Simulation summary

At the r2SCAN+rVV10 level, the added Al atom (originally bonded to 5 F) carrying 2 THF on alpha-AlF3 (01-12) slab with one surplus AlF3 formula unit on the surface (1.92 nm² cell) (remark: a state may be metastable) shows a Bader charge of the Al atom of 2.63 e, a total Bader charge of the ligands of 0.10 e, an outward displacement of the Al atom of 0.70 Å, a length of the Al atom's shortest bond to the surface of 1.78 Å and a number of the Al atom's remaining bonds to the surface of 2.
According to r2SCAN+rVV10, Al on Bi's site in rhombohedral Bi2Se3 (space group R-3m) has a Bader charge of the Al atom (defect charge 0) of 2.19 e.